Computed values

With DFT-r2SCAN, we obtain for orthorhombic Au7Ga5La (space group Imm2, No. 44) a nearest-neighbour Au–Ga distance of 2.64 Å and a nearest-neighbour La–Au distance of 2.99 Å.